Crystal	Space group	Case	Method	Median heat-carrier MFP [nm]	Median velocity of the phonons responsible for heat conduction [km s⁻¹]	Thermal-conductivity-weighted median phonon lifetime [ps]
Hf2ZrNi4As4	Pm	at 600 K	r²SCAN	20	2.5	7.0
tetragonal RbZn4As3	No. 123	calculated at 300 K	r²SCAN	9.7	1.8	6.1
rhombohedral Ba2PtSe	No. 166	calculated at 300 K	r2SCAN+rVV10	22	1.4	15
orthorhombic Gd3SbO7	No. 63	calculated at 300 K	r²SCAN	9.6	3.0	3.2
orthorhombic Mn2(HPO3)F2	No. 62	calculated at 300 K	r2SCAN+U	23	2.7	8.0
WOCl4	I4	at 300 K	r2SCAN+rVV10	8.2	2.0	3.4
wurtzite-stannite Cu2CdSiS4	-	calculated at 600 K	r²SCAN	64	2.3	18
trigonal zinc(II) sulfide	No. 156	calculated at 600 K	r²SCAN	110	2.5	39
Bi2Ge3O9	P63/m	at 300 K	r²SCAN	14	2.0	6.6
CsMnP	P4/nmm	at 600 K	r2SCAN+rVV10	16	1.7	8.1
orthorhombic neodymium sesquisulfide	-	calculated at 600 K	r²SCAN	11	2.4	4.1
Cs2MnSe2	Ibam	at 300 K	r2SCAN+rVV10	10	1.5	5.5